| compound | space group | method | remark | formation energy from the elements [eV atom⁻¹] | measured |
|---|---|---|---|---|---|
| CuFePb | P4/nmm | SCAN+rVV10 | doubtful: it includes the strain energy of another functional's geometry | 0.2 | - |
| Au₉Co₂Mn | P4/mmm | OFR2 | doubtful: it includes the strain energy of another functional's geometry | 0.1 | - |
| AuMgSc | P6̄2m | LDA | doubtful: it includes the strain energy of another functional's geometry | -0.7 | - |
| PtAgF6 | R-3 | mBEEF | doubtful: it includes the strain energy of another functional's geometry | -1.4 | - |
| CuF₆Rh | P3̄ | r²SCAN | doubtful: the run may have ended in a false, metastable or unconverged electronic or spin state | -1.7 | - |
| AlTa | Pm3̄m | RPA@PBEsol | doubtful: it includes the strain energy of another functional's geometry | 0.1 | AlTa (phase not stated): formation enthalpy -19.2 kcal/mol, or -0.416 eV/atom (298 K) |
| BaBiHgNa | F4̄3m | RPA@r2SCAN | - | -0.7 | - |
| lead(II) zirconate | R3̄c | MACE-MPA-0 (machine-learned potential) | - | -2.6 | - |
| Ba₂C₆Ir | Fm3̄m | RPA@r2SCAN | - | 1.5 | - |
| Hg3Be5S7Se | P3m1 | GGA-PBEsol | - | -0.6 | - |
| Cu₃Ga₂Ti₅ | P3m1 | GGA-PBEsol | - | 0.0 | - |
| Ti4C2TeSe | P-6m2 | rVV10 | doubtful: it includes the strain energy of another functional's geometry | -0.9 | - |
| CdPbS₄Sn₂ | Cmmm | r²SCAN | - | -0.5 | - |
| NaO₄S | P1̄ | r²SCAN | - | -1.6 | - |
| Pb₃SeSnTe₃ | R3m | GGA-PBEsol | - | -0.4 | - |
| Ni12AlAs3 | P4/mmm | r2SCAN+rVV10 | - | -0.2 | - |